First-principles data

Formula, Case, Functional, Remark, Result
4H-SiC, "Si-on-C antisite paired with a vanadium-on-Si substitution, 4H polytype, charge +2, spin 1/2, on the hexagonal site of C and the hexagonal site of Si, about Cs symmetry, nucleus: C with 4 Si at 1.89 to 1.95 Å and 1 V at 2.14 Å, 2.14 Å from the atom with the most spin, mean of 2 alike", r2SCAN on HSE06 geometries, in a test radical the isotropic part was over 25% off the all-electron value, isotropic ¹³C hyperfine coupling constant -1.31 MHz; anisotropic ¹³C HFC A_aniso (A∥ = A_iso + 2A_aniso) 3.13 MHz
the reaction RuCp2* → Ru(cyclo[CCHCHCHCH])(Cp)* + H* on Al-terminated RuAl(100) precovered with 16.1 H per nm², 1.61 nm² cell, harmonic transition-state theory on optB88-vdW//rev-vdW-DF2, "the same calculation in rev-vdW-DF2 missed its lab check on clean surfaces' barriers; the barrier may be too high, as the path starts above the reactants' lowest state; the barrier may be too low, as DFT didn't follow the whole path; may be too fast, as any rise to the separated fragments isn't counted", log10 of the forward rate constant in s⁻¹ at 200 °C 3.8; log10 of the forward rate constant in s⁻¹ at 300 °C 5.3; log10 of the forward rate constant in s⁻¹ at 400 °C 6.4
H₂O₂ + SiF(OH)(GeH₃)₂ → H₂O + SiF(OH)(GeH₃)(OGeH₃) (in water), "non-ionized species at 1 mol·L⁻¹ in pure water, solvent not modeled explicitly", LC-ωPBE-D3(BJ)/SMD//B3LYP-D4, checked against only a few measurements, Gibbs free energy of reaction at 25 °C -468.8 kJ/mol
InGaZnO4 (R3m) with Ta on 6.25% of the Zn sites (7.7×10²⁰ cm⁻³), "crystal with Ga and Zn in separate layers, periodic array of neutral dopants, at the undoped r2SCAN lattice, site symmetry m, no spin-orbit coupling", TASK on r2SCAN geometries, not checked against measurements, no. of mobile electrons per dopant atom 3